{"formula": "SiOCH, modeled as methylated amorphous SiO2 with 2.8 Si-CH3 and 1.4 OH per nm²", "case": "reaction Ru(tmm)(CO)3 → Ru(tmm)(CO)2* + CO (Ru(tmm)(CO)3 = tricarbonyl(trimethylenemethane)ruthenium) at a full inhibitor layer of (dimethylamino)dimethyl(3,3,3-trifluoropropyl)silane (bound by SiMe2(C2H4CF3)(NMe2) + H* → SiC5H10F3* + C2H7N; 0.7 per nm²), lateral cell area: 1.45 nm²", "xc": "r²SCAN+rVV10", "remark": "not checked against measurements; one patch of a glass that a learned potential made; the slab may have a lower form", "ETS − E(separated reactants) [eV]": 1.34, "activation energy from the adsorbed state [eV]": 1.94, "ΔETS, inhibited minus uninhibited surface, each at its best site [eV]": 0.14, "ΔEr for forming the adsorbed products from the non-interacting reactants [eV]": 1.30, "reaction energy from the separated reactants to the separated products [eV]": 1.49}